## Au$_{2}$MgCa (space group P4/mmm, #123)
HSE06 results
bulk modulus: 63 GPa

## perovskite MgGeO3 (space group Pnma)
MACE-MPA-0 (machine-learned potential) results
bulk modulus: 189 GPa
experiment: bulk modulus 229 GPa (perovskite)

## ScCaTeSe (space group R3m, #160)
PET-OMat-S (machine-learned potential) results
bulk modulus: 53 GPa

## LaCa$_{2}$S$_{3}$ (space group P$\bar{3}$m1, #164)
PET-OMat-S (machine-learned potential) results
bulk modulus: 62 GPa

## ScZr2Al (space group I4/mmm)
PBEsol results
bulk modulus: 91 GPa

## HgGa2PbCl4 (space group C2/m)
PBEsol results
bulk modulus: 22 GPa

## Na$_{2}$SiGeH$_{6}$ (space group Pm, #6)
MACE-MPA-0+D3(BJ) (machine-learned potential) results
bulk modulus: 20 GPa

## Al$_{3}$CuRu$_{2}$ (space group P3m1, #156)
PET-MAD-S 1.6 (machine-learned potential) results
bulk modulus: 157 GPa